DFT results

With LAK on r²SCAN geometries, we obtain for an In atom (neighbours O at 2.05, 2.08, 2.09 and 2.13 Å; H at 2.33 Å; nearest metal Ga at 3.08 Å; 2.27 Å from the defect) at an O vacancy holding one H (charge 0; as H on metal; the missing O was bonded to 2 In and 1 Ga; nearest metals Ga at 1.8 Å, In at 2.3 Å, Zn at 2.9 Å, In at 3.0 Å and Ga at 3.1 Å) in amorphous InGaZnO$_4$ with a low mass density of 4.75 g cm⁻³ (remark: a learned potential made the glass; this form is never the stable one in HSE06) a net s spin on the atom (in its PAW sphere) of 0.002 electrons, a net p spin on the atom (in its PAW sphere) of 0.000 electrons and a net d spin on the atom (in its PAW sphere) of 0.000 electrons.